Computed values

[PBEsol] CuIO6Sr (space group P312, trigonal), -0.75% uniaxial strain parallel to [1-100] (remark: without LO-TO splitting): highest phonon wavenumber at q = 0 (without LO–TO splitting) = 681 cm⁻¹
[PBEsol] ordered Mg0.5Cd0.25Zn0.25Se (space group Amm2, orthorhombic) (remark: without LO-TO splitting): highest phonon wavenumber at q = 0 (without LO–TO splitting) = 297 cm⁻¹